formula & space group & system & method & remark & calculated band gap [eV] & measured \\
\hline
tetragonal ScTa2Al4 & I4/mmm & fixed ScTa2Ga4 cell & PBEsol & - & 0.00 & - \\
Ir2Co3Ag & P3m1 & - & WC & - & 0.00 & - \\
ThOF2 & Pmmn & - & SCAN & - & 5.08 & - \\
cubic DyLi2Pb & Fm-3m & - & HISS & - & 0.00 & - \\
VSCl & C2/m & -2.4% uniaxial strain along [010] & LDA & - & 0.00 & - \\
trigonal ordered Hf0.5Zr0.5SeTe & P-3m1 & +1% (0001) biaxial strain, out-of-plane dimension fixed & HSE06+D3(BJ) & - & 0.34 & - \\
rhombohedral ordered Sn0.5Ge0.5In2Se4 & R3m & - & LDA & - & 0.00 & - \\
A15 V3Si & - & - & LDA & - & 0.00 & band gap = 0 eV (a metal, no gap) \\
trigonal RuNb3C2N2 & P3m1 & fixed TaNb3C2N2 cell & HSE06 & - & 0.00 & - \\
trigonal TaFeTe2 & P3m1 & ferromagnetic alignment & LDA & - & 0.00 & - \\
monoclinic ordered In0.375Ga0.125Al0.5Sb0.125As0.875 & Pm & +2.4% isotropic strain within the (100) plane & LDA & doubtful: the gap is so narrow that the bands may be crossed or inverted & 0.02 & - \\
Sn2MnSe3S3 & Cm & +1% biaxial strain in the (001) plane & HSE06 & - & 0.29 & - \\